First-principles data

1. B2 CoTi [Pm-3m], (110) surface, 10.5 Å film: vdW-DF2 D(E) averaged from about 0.2 eV below to about 0.2 eV above E_F 0.880 states/eV per atom, spin polarization P close to the Fermi level 30.34 %, largest local spin magnetic moment μ_spin 0.746 μB
2. (001) intermetallic W2Mo surface [Fmmm, no. 69], 20.2 Å film: GGA-PBE specific surface energy 3.16 J/m²
3. BiCl16Nb2Sb [C2, no. 5]: optB86b-vdW (remark: doubtful: it includes the strain energy of another functional's geometry) formation energy -1.28 eV/atom
4. yttrium scandium indium nitride (YSc2InN4) [I4/mmm, no. 139], (100) surface, 9.3 Å film: RPBE (remark: doubtful: it includes the strain energy of another functional's geometry) specific surface energy 0.72 J/m²
5. potassium lanthanum titanium oxide (KLaTi2O6) [I-42m, no. 121]: GGA-PBEsol frequency of the lowest Γ-point optical mode (negative values denote imaginary frequencies) -56.52 1/cm
6. lanthanum titanium molybdenum nitride (La2TiMoN4) [P-6m2, no. 187], C-on-N substitution (C_N) (next to 3 La, 1 N and 3 Ti), 1 in 16: PET-MAD-S 1.6 (machine-learned potential) ΔE_sub 2.51 eV
7. B2 CoAl [Pm-3m], (110) surface, 12.0 Å film: GGA-PBEsol D(E) averaged from about 0.2 eV below to about 0.2 eV above E_F 0.527 states/eV per atom
8. CSi7 [P-43m, no. 215], neutral antisite Si on the C sublattice (Si_C), 32-atom cell: GFN1-xTB (tight binding) D(E) averaged from about 0.4 eV below to about 0.4 eV above E_F 0.128 states/eV per atom